DFT results

[DFT (r2SCAN)] Heusler ScPd2In (Fm-3m): density = 8.88 g/cm³, energy above competing phases = -49 meV/atom, cohesive energy = 4.54 eV/atom, states at Fermi level = 0.48 per eV per atom
[DFT (r2SCAN)] Nb8O13(OH) (P2/m): volume = 12.3 Å³ per atom